With r2SCAN, we obtain for NaBaAu4 (P6/mmm) a formation energy per atom of -0.55 eV per atom. With rev-vdW-DF2, we obtain for NbOBr2F (Imm2) a formation energy per atom of -1.94 eV per atom. Calculations on rhombohedral Sr3Hg6Cd5Te2 (#166) with r2SCAN+rVV10 yield a formation energy per atom of -0.61 eV per atom. Calculations on monoclinic Na2HfO3 (#12) with r2SCAN yield a formation energy per atom of -2.85 eV per atom. With PBEsol, we obtain for orthorhombic CaRhO3 (#63) a formation energy per atom of -1.79 eV per atom. Calculations on cubic CuCl (#225) with B3LYP yield a formation energy per atom of -0.52 eV per atom. When CuCl (F-43m) is measured, the formation enthalpy is -137 kJ/mol (298 K). Calculations on trigonal K3Lu(PO4)2 (#164) with r2SCAN yield a formation energy per atom of -2.80 eV per atom. Calculations on Ruddlesden-Popper Ba2PbO4 with HSE06 yield a formation energy per atom of -2.00 eV per atom.